Simulation summary

compound  space group  method  result
CaRu2SiP  I4mm  DFT (r2SCAN)  mean Bader effective charge Q_B of Ca 1.41 e; mean Bader effective charge Q_B of Ru -0.63 e; mean Bader effective charge Q_B of Si 0.48 e; mean Bader effective charge Q_B of P -0.63 e
BaNa5Cl7  Cmcm  r²SCAN+rVV10  mean Bader effective charge Q_B of Na 0.88 e; mean Bader effective charge Q_B of Ba 1.60 e; mean Bader effective charge Q_B of Cl -0.86 e
Ru2TiSc2  Cmmm  DFT (r2SCAN)  mean Bader effective charge Q_B of Sc 1.16 e; mean Bader effective charge Q_B of Ti 1.44 e; mean Bader effective charge Q_B of Ru -1.88 e
MnBr2·4H2O  P21/c  r²SCAN+U+rVV10  mean Bader effective charge Q_B of Mn 1.54 e; mean Bader effective charge Q_B of O -1.26 e; mean Bader effective charge Q_B of H 0.62 e; mean Bader effective charge Q_B of Br -0.72 e
Al4Pd3ScLa2  P-4m2  DFT (r2SCAN)  mean Bader effective charge Q_B of La 1.46 e; mean Bader effective charge Q_B of Sc 1.36 e; mean Bader effective charge Q_B of Pd -2.35 e; mean Bader effective charge Q_B of Al 0.69 e
TlScVCl6  P-31c  r²SCAN+U+rVV10  mean Bader effective charge Q_B of Tl 0.80 e; mean Bader effective charge Q_B of Sc 2.02 e; mean Bader effective charge Q_B of V 1.45 e; mean Bader effective charge Q_B of Cl -0.71 e
Mg4Ag3KF12  Im-3  DFT (r2SCAN)  mean Bader effective charge Q_B of K 0.88 e; mean Bader effective charge Q_B of Ag 0.79 e; mean Bader effective charge Q_B of Mg 1.79 e; mean Bader effective charge Q_B of F -0.87 e
CdBa2Br6  P21/c  r²SCAN+rVV10  mean Bader effective charge Q_B of Ba 1.58 e; mean Bader effective charge Q_B of Cd 1.06 e; mean Bader effective charge Q_B of Br -0.70 e
Bi2Sc2Ba2S  I4/mmm  r²SCAN+rVV10  mean Bader effective charge Q_B of Ba 1.16 e; mean Bader effective charge Q_B of Sc 1.49 e; mean Bader effective charge Q_B of Bi -1.81 e; mean Bader effective charge Q_B of S -1.68 e
RhCrZr2  P4/mmm  DFT (r2SCAN)  mean Bader effective charge Q_B of Zr 1.23 e; mean Bader effective charge Q_B of Cr -0.84 e; mean Bader effective charge Q_B of Rh -1.62 e
AuPd3Ba2Sb4  P-4m2  r²SCAN+rVV10  mean Bader effective charge Q_B of Ba 1.29 e; mean Bader effective charge Q_B of Pd -0.61 e; mean Bader effective charge Q_B of Au -0.67 e; mean Bader effective charge Q_B of Sb -0.02 e
Y2AuIn3  Pmm2  DFT (r2SCAN)  mean Bader effective charge Q_B of Y 1.57 e; mean Bader effective charge Q_B of Au -1.34 e; mean Bader effective charge Q_B of In -0.60 e
Ni2MnCl6  C2/m  r²SCAN+U+rVV10  mean Bader effective charge Q_B of Ni 1.17 e; mean Bader effective charge Q_B of Mn 1.44 e; mean Bader effective charge Q_B of Cl -0.63 e
SnGa4Au3Ca2  P-4m2  DFT (r2SCAN)  mean Bader effective charge Q_B of Ca 1.45 e; mean Bader effective charge Q_B of Au -1.23 e; mean Bader effective charge Q_B of Ga 0.19 e; mean Bader effective charge Q_B of Sn 0.02 e
AuSc4C3  P63/mmc  DFT (r2SCAN)  mean Bader effective charge Q_B of Sc 1.71 e; mean Bader effective charge Q_B of Au -0.88 e; mean Bader effective charge Q_B of C -1.99 e
B2 PtTi  -  DFT (r2SCAN)  mean Bader effective charge Q_B of Ti 1.57 e; mean Bader effective charge Q_B of Pt -1.57 e
Mg17In12  I-43m  DFT (r2SCAN)  mean Bader effective charge Q_B of Mg 1.23 e; mean Bader effective charge Q_B of In -1.74 e
TiIn3Sc3S8  R-3m  DFT (r2SCAN)  mean Bader effective charge Q_B of Sc 1.85 e; mean Bader effective charge Q_B of In 0.76 e; mean Bader effective charge Q_B of Ti 1.88 e; mean Bader effective charge Q_B of S -1.21 e
Zn2BaF6  P-31m  DFT (r2SCAN)  mean Bader effective charge Q_B of Ba 1.77 e; mean Bader effective charge Q_B of Zn 1.51 e; mean Bader effective charge Q_B of F -0.80 e
Y3ReC3  Cmcm  DFT (r2SCAN)  mean Bader effective charge Q_B of Y 1.75 e; mean Bader effective charge Q_B of Re 0.25 e; mean Bader effective charge Q_B of C -1.84 e
Zn3Ba4  R-3m  DFT (r2SCAN)  mean Bader effective charge Q_B of Ba 0.97 e; mean Bader effective charge Q_B of Zn -1.30 e
AgCa2Sr2  I41/amd  DFT (r2SCAN)  mean Bader effective charge Q_B of Sr 0.98 e; mean Bader effective charge Q_B of Ca 0.19 e; mean Bader effective charge Q_B of Ag -2.34 e
FeY7I12  R-3  r²SCAN+rVV10  mean Bader effective charge Q_B of Y 1.65 e; mean Bader effective charge Q_B of Fe -2.89 e; mean Bader effective charge Q_B of I -0.72 e
Pd2CoO6  P-31m  r²SCAN+U+rVV10  mean Bader effective charge Q_B of Co 1.65 e; mean Bader effective charge Q_B of Pd 1.50 e; mean Bader effective charge Q_B of O -0.78 e
GaInRh2  P4/mmm  DFT (r2SCAN)  mean Bader effective charge Q_B of Rh -0.67 e; mean Bader effective charge Q_B of In 0.77 e; mean Bader effective charge Q_B of Ga 0.57 e
Cr5V4Nb  P4/mmm  DFT (r2SCAN)  mean Bader effective charge Q_B of Nb 0.25 e; mean Bader effective charge Q_B of V 0.45 e; mean Bader effective charge Q_B of Cr -0.41 e
MgZrZn6  Amm2  DFT (r2SCAN)  mean Bader effective charge Q_B of Mg 1.57 e; mean Bader effective charge Q_B of Zr 1.28 e; mean Bader effective charge Q_B of Zn -0.47 e
BaRhB2O6  R-3  DFT (r2SCAN)  mean Bader effective charge Q_B of Ba 1.69 e; mean Bader effective charge Q_B of Rh 1.77 e; mean Bader effective charge Q_B of B 2.40 e; mean Bader effective charge Q_B of O -1.38 e
Ba3EuNb2O9  P-3m1  DFT (r2SCAN)  mean Bader effective charge Q_B of Ba 1.59 e; mean Bader effective charge Q_B of Eu 1.76 e; mean Bader effective charge Q_B of Nb 2.77 e; mean Bader effective charge Q_B of O -1.34 e
Ga2Zn2Mg2La  R-3m  DFT (r2SCAN)  mean Bader effective charge Q_B of La 1.41 e; mean Bader effective charge Q_B of Mg 1.44 e; mean Bader effective charge Q_B of Zn -0.59 e; mean Bader effective charge Q_B of Ga -1.56 e
RhBa6N2I3  C2/m  r²SCAN+rVV10  mean Bader effective charge Q_B of Ba 1.27 e; mean Bader effective charge Q_B of Rh -1.53 e; mean Bader effective charge Q_B of N -1.84 e; mean Bader effective charge Q_B of I -0.80 e
C3H5KN4O3S  P21/c  r²SCAN+rVV10  mean Bader effective charge Q_B of K 0.89 e; mean Bader effective charge Q_B of C 0.42 e; mean Bader effective charge Q_B of O -1.43 e; mean Bader effective charge Q_B of N -0.46 e; mean Bader effective charge Q_B of H 0.12 e; mean Bader effective charge Q_B of S 3.39 e